Formula  Symmetry  Method  ΔE (vs. P42/nmc phase) [meV atom⁻¹]
HfS2  Pca21  PET-OMat-S (machine-learned potential)  -120.2